## Ga$_{2}$TeSe (P$\bar{6}$m2)
PBEsol+D3(BJ) results
E$_{f}$: -0.37 eV atom⁻¹

## Ti2Ni2GeSi3 (Pm)
DFT (PBEsol) results
E$_{f}$: -0.49 eV atom⁻¹